First-principles data

* NiPtF6 [R-3]: r²SCAN+U shifted to the HSE06 gap n∞ 1.75, electronic dielectric constant 3.07, n(589 nm) 1.79, static electronic birefringence 0.022, birefringence at 589 nm 0.026, Abbe number Vd 31
* Y2Sc3Rh2 intermetallic [C2/m]: r²SCAN N(EF) 0.97 per eV per atom
* RbMg2Cl5 (rubidium magnesium chloride) [Cmcm]: r²SCAN+rVV10 hole effective mass along the c axis 0.57 m_0, hole mass along the a-axis 27 m_0
* Na3Ag(CO3)2 [C2/m]: r²SCAN E_f -1.58 eV per atom
* TlBi3O4I2 [Amm2]: r²SCAN distance between the nearest bismuth and oxygen atoms 2.21 Å, distance between the nearest thallium and oxygen atoms 2.73 Å, distance between the nearest bismuth and iodine atoms 3.50 Å, distance between the nearest thallium and iodine atoms 3.57 Å
* Pd6AgAu3 intermetallic [P21/m]: r²SCAN EFG tensor eigenvalue Vzz for Ag -1.88 ×10²¹ V/m², ηQ(Ag) 0.97
* La3Cu2Au4 [C2/m]: r²SCAN imaginary part of the interband dielectric function at 0.5 eV 60, imaginary part of the interband dielectric function at 0.75 eV 48, imaginary part of the interband dielectric function at 1 eV 39, imaginary part of the interband dielectric function at 1.25 eV 34, imaginary part of the interband dielectric function at 1.5 eV 20, imaginary part of the interband dielectric function at 2 eV 6.2
* YZnNpO6 (yttrium zinc neptunium oxide) [P-31c]: r²SCAN number of 5f electrons per neptunium atom in filled states 3.5, mean energy of the filled neptunium 5f states measured from the valence band edge -2.13 eV, number of 2p electrons per oxygen atom in filled states 4.7, mean energy of the filled oxygen 2p states measured from the valence band edge -2.22 eV